Formula	Symmetry	Method	Remark	Net moment [μB per atom]
Th5BS4	#87	r²SCAN	-	0.0
Mn3Co8Si5	#221	r²SCAN	-	1.1
BaAlBO4	R3	HSE	-	0.0
Sc5Al3	#12	r²SCAN	the magnetic order is undecided	0.0
TlGeF3	#1	r²SCAN	-	0.0
CdSe2O5	#15	HSE	-	0.0
BaTaS3	#194	r²SCAN	-	0.0
Hg2GeSe4	I-42m	HSE	-	0.0
Gd2O2Te	#139	r²SCAN	-	0.0
rocksalt YBi	-	r²SCAN	-	0.0
Tl3NbSe4	#217	r²SCAN+rVV10	-	0.0
LaZn5	#191	r²SCAN	-	0.0
Pb3GeO5	P21	r²SCAN	-	0.0
LiYTe2	#166	r²SCAN	-	0.0
Rb4Ni3F10	#139	r²SCAN+U	-	0.0
YMgGa3	#119	r²SCAN	-	0.0
TiGeSi	C2/c	r²SCAN	-	0.0
chalcopyrite CuGaS2	I-42d	HSE06+D3	-	0.0
Ti6InBi	#38	r²SCAN	-	0.0
BiSb3Te6	#160	rev-vdW-DF2	-	0.0
TlHPO3	#14	r²SCAN+rVV10	-	0.0
Tl2Sn2S3	#15	HSE	-	0.0
Tb2Ge2O7	Fd-3m	r²SCAN	4f moments left out	0.0
GeTe2	#194	r²SCAN+D4	-	0.0